Simulation summary

MoTaCN (P3m1, No. 156), neutral C_{N} center (next to 6 Ta), 32-atom cell; DFT (r2SCAN); density of states within about 0.4 eV of the Fermi level 0.334 states/eV per atom
AuRh₂La₅ (Fmmm, No. 69), Ag_{Rh} center, 1 in 8; hybrid DFT (HSE06); density of states within about 0.4 eV of the Fermi level 0.875 states/eV per atom
SnCuPd₄ (C2/m, No. 12), (100)-oriented surface, 9.0 Å film; DFT (PBEsol); surface energy 1.38 J/m²
CaPtAl2 (R3m), Cd substituting for Ca, 1 in 8; DFT (PBEsol) (remark: doubtful); density of states within about 0.4 eV of the Fermi level 0.379 states/eV per atom
C₂NH₈Br (P2₁/m, No. 11); DD-RSH-CAM; calculated widest gap near the Fermi level 8.264 eV; calculated gap between filled and empty levels 8.264 eV
Ti6TaIn5 (Cmmm), (010) surface, 19.7 Å film; DFT (r2SCAN); density of states within about 0.2 eV of the Fermi level 1.002 states/eV per atom
Ni₃Pt₄Fe₂ (C2/m, No. 12); DFT (PBEsol) (remark: without LO-TO splitting); highest zone-center phonon 244 cm⁻¹
Ga₄PdIr₂Ba (R3̄m, No. 166), neutral V_{Ga} center (13-fold site), 32-atom cell; r2SCAN+SOC; density of states within about 0.4 eV of the Fermi level 0.440 states/eV per atom
RuBe₂ (P6₃/mmc, No. 194), (101̄0)-oriented surface, 3.7 Å film; DFT (r2SCAN); mean distance to the nearest neighbour 2.209 Å; distance between the film's outermost nuclei 2.608 Å; shortest distance between two atoms 2.059 Å
W₂InScO₈ (P3̄m1, No. 164); vdW-DF-cx (remark: doubtful); hole mass (harmonic mean over directions) 2.563 m_e
Ga₂Au₈Mg (P1̄, No. 2); WC; density of states within about 0.4 eV of the Fermi level 0.261 states/eV per atom
SnHgAg₂SSe₃ (Cm, No. 8), Ga_{Hg} center, 1 in 4; PET-OMat-S (machine-learned potential); substitution energy -0.66 eV
Ti4Fe (I4/m), (100) surface, 10.6 Å film; DFT (PBEsol); density of states within about 0.2 eV of the Fermi level 1.301 states/eV per atom
LiFePb2O6 (R3), neutral O vacancy (next to 1 Fe and 1 Li), 40-atom cell, from the pure elements; DFT (r2SCAN); formation energy 0.96 eV
Bi₂Sb₂S₃Te₃ (Pm, No. 6), nanosheet, 1 layer; r2SCAN+D3(BJ); hole mass (harmonic mean over directions) 0.429 m_e
Ni₃PtSc₄ (R3̄m, No. 166); DFT (r2SCAN); volume 16.1 Å³ per atom
PtRh₄Ti₅ (P4/mmm, No. 123); DFT (r2SCAN); density of states within about 0.2 eV of the Fermi level 1.072 states/eV per atom
Zn₅La₄Ca (P4/mmm, No. 123), (110)-oriented surface, 10.4 Å film; hybrid DFT (HSE06); density of states within about 0.2 eV of the Fermi level 0.589 states/eV per atom
NbK₃O₂SeS (Cm, No. 8); DFT (r2SCAN); bulk modulus 16 GPa
TaCu (P4/nmm), (101) surface, 10.4 Å film; AM05; density of states within about 0.2 eV of the Fermi level 0.795 states/eV per atom
SnZnTi₂ (I4/mmm, No. 139), (100)-oriented surface, 4.0 Å film; DFT (r2SCAN); work function 4.08 eV
BiNbO4 (P-1), Cu substituting for Bi (7-fold site), 1 in 4; DFT (r2SCAN); substitution energy 2.88 eV
Au₄Ta₂Nb₃Zr (Amm2, No. 38); r2SCAN+SOC (remark: doubtful: it includes the strain energy of another functional's geometry); energy of mixing from Nb2TaAu2 and Zr2TaAu2 in the I4/mmm structure -0.430 meV/atom
ordered Ga₀.₅Al₀.₅Se, nanosheet; DFT (r2SCAN) (remark: doubtful); electron affinity 3.34 eV